{"formula": "monoclinic V7O15", "sg": "Cm", "xc": "r2SCAN+U", "E_f [eV per atom]": -2.36}
{"formula": "LuCuAl2", "sg": "Cmcm", "xc": "r²SCAN", "E_f [eV per atom]": -0.48}
{"formula": "cubic AcRhTe", "sg": "P213", "xc": "r2SCAN+rVV10", "E_f [eV per atom]": -1.00}
{"formula": "Cs3Sb2Cl9", "sg": "R3m", "xc": "r2SCAN+rVV10", "E_f [eV per atom]": -1.71}